monoclinic HfO2 in P21/c, interstitial Ti, net spin 0 μB at charge +4 and 1 μB at charge +3
functional: DD-r2SCAN
remark: such barriers missed their lab check, and real ones can be far lower
Marcus-theory energy barrier to electron capture, initial charge +4: 1.23 eV